{"compound": "F–Ge1Si2–CH₃ slab at a strain of +1.5% and a sheet hole concentration of 17×10¹² cm⁻²", "method": "Quantum ESPRESSO (PBE, charged gate)", "band gap change due to the Stark effect [meV]": 95, "capacitive effective thickness [nm]": 1.76}
{"compound": "hole-doped H/Ge2Si2/Br (p = 2×10¹³ cm⁻², strain ε = −1.5%)", "method": "VASP (PBE, rigid bands)", "band gap change due to the Stark effect [meV]": 103}
{"compound": "Br/Ge1Si2/H structure at 1.25E13 electrons/cm²", "method": "VASP (PBE, rigid bands)", "band gap change due to the Stark effect [meV]": 101, "capacitive effective thickness [nm]": 1.46}
{"compound": "H/Ge1Si3/methyl film stretched by 2.2% and carrying 7.5×10¹² e⁻/cm²", "method": "DFT-r2SCAN", "band gap change due to the Stark effect [meV]": 99}